Formula  Theory  Remark  low-frequency dielectric constant
amorphous Ge35Si16Te49  r2SCAN  a learned potential made the glass  23.6
melt-quenched amorphous silicon strontium oxynitride (Sr/(Si+Sr) = 0.38, N/(N+O) = 0.06)  r2SCAN  a learned potential made the glass  7.68
melt-quenched amorphous Sn₀.₇In₀.₁₆Zr₀.₁₄O₁.₉₂  r2SCAN  a learned potential made the glass  15.4
melt-quenched amorphous Al₀.₅₇Ba₀.₂₂Ti₀.₂₁O₁.₄₉₅  r2SCAN  a learned potential made the glass  12.3
melt-quenched amorphous Hf₀.₇₇Ti₀.₂₃O₂  r2SCAN  a learned potential made the glass  21.7
melt-quenched amorphous Ca₀.₄Si₀.₃₈Al₀.₂₂O₁.₄₉  r2SCAN  a learned potential made the glass  8.36
melt-quenched amorphous In₀.₆₄Ge₀.₁₈Sn₀.₁₈O₁.₆₈  r2SCAN  a learned potential made the glass  14.5
melt-quenched amorphous Al₀.₆₃Mg₀.₃₇O₁.₃₁₅  r2SCAN  a learned potential made the glass  9.16